First-principles data

Calculations on a Hf atom (bonded to 5 O at 2.00 to 2.13 Å and 2 N at 2.19 to 2.62 Å; bonded to the added N; 2.7 Å into the monoclinic HfO2(010) from the electrode's outer plane) at interstitial N (2.1 Å into the monoclinic HfO2(010) from the electrode's outer plane) in a stack of HfO2 (monoclinic, (010) orientation) between TiN(001) electrode layers with LAK ΔSCF on r²SCAN geometries (remark: atoms' shifts narrowly missed their lab check; one small model of the interface; the stack has a lower, rebuilt form; includes a wider rearrangement of the stack; atoms move off their sites; a final state screened by an electron from the metal, up to 1 eV under the poorly screened one; the oxide's binding energies are probably too high) yield an offset of the solid's Fermi-referenced Hf 4f binding energy from the vacuum-referenced Hf 4f ionization energy of gaseous HfF4 of -8.75 eV.